DFT results

[EAM (force field)] Pt-Au compound Pt₄Au (C2/m): shear modulus (Hill average) = 44.17 GPa, Young's modulus (Hill average) = 124.6 GPa, Poisson's ratio (Hill average) = 0.410, longitudinal speed of sound in a polycrystal = 3.721 km/s, transverse speed of sound in a polycrystal = 1.453 km/s, elastic Debye temperature = 196.6 K
[HSE06 hybrid DFT] Zr2Cu2Ga3 (P21/m), neutral Cu-on-Ga antisite (3-fold site), 28-atom cell, from the pure elements (remark: doubtful: it includes the strain energy of another functional's geometry): defect formation energy = 1.5 eV
[rev-vdW-DF2] manganese thiogallate (R3m), two-dimensional crystal, 1-layer: density of states within about 0.2 eV of the Fermi level = 0.326 states/eV per atom, spin polarisation near the Fermi level = 1.82 %, largest spin moment on one atom = 3.769 μB
[MS-B86bl] tantalum niobium oxide (Ta₂NbO₆) (P4₂/mnm), V_Nb⁰, 36-atom cell, chemical potentials of the pure elements (remark: doubtful: it includes the strain energy of another functional's geometry): defect formation energy = 0.1 eV
[rVV10] hafnium dichloride (Cm): density = 6.443 g/cm³, mean distance to the nearest neighbour = 2.615 Å, mean distance from Hf to its 6 nearest neighbours = 2.616 Å
[HSE06 hybrid DFT] α-gadolinium sesquisulfide, (001) surface, 15.1 Å thick film: net moment = 2.8 μB per atom
[GGA-PBEsol] Sr₈Bi₄OF₂ (I4/mmm), Se_Bi (14-fold site), 1 in every 8 substituted (remark: doubtful): substitution energy = -0.8 eV
[HSE06 hybrid DFT] Ru-Rh compound Ru₅Rh (P6̄m2), (112̄0) surface, 6.7 Å thick film: density of states within about 0.2 eV of the Fermi level = 0.873 states/eV per atom
[MGGAC] Ca₂YAu₂AgIn₃ (Amm2) (remark: doubtful): density of states within about 0.2 eV of the Fermi level = 0.506 states/eV per atom
[r2SCAN meta-GGA] Ti-Co-Pd compound Ti₂CoPd (P4/mmm): density of states within about 0.2 eV of the Fermi level = 0.838 states/eV per atom, mean Fermi velocity = 2.596 10⁵ m/s, spin polarisation near the Fermi level = 21.43 %, largest spin moment on one atom = 1.344 μB
[LAK] ZrTiO4 (P2/c) (remark: doubtful: it includes the strain energy of another functional's geometry): energy of formation = -3.6 eV per atom [lab value: ZrTiO4 (Pbcn): formation enthalpy -2024.1 kJ/mol (298 K)]
[HISS] lead mercury selenide (PbHg₄Se₅) (Imm2), (100) surface, 4.4 Å thick film: ionization potential = 6.3 eV
[HSE06+D3(BJ)] vanadium tin selenide (VSnSe₄) (P1̄): density of states within about 0.4 eV of the Fermi level = 0.363 states/eV per atom, spin polarisation near the Fermi level = 32.72 %, largest spin moment on one atom = 1.815 μB
[HISS] NaCdAs (F-43m), (110) surface, 9.2 Å film: calculated band gap = 1.0 eV
[GGA-PBEsol] cerium silver arsenide (CeAgAs₂) (P4/nmm), (100) surface, 4.0 Å thick film: density of states within about 0.2 eV of the Fermi level = 1.745 states/eV per atom, spin polarisation near the Fermi level = 89.52 %, largest spin moment on one atom = 0.601 μB
[r2SCAN meta-GGA] CuAgHgSiSe₂Te₂ (Aem2): volume = 27 Å³ per atom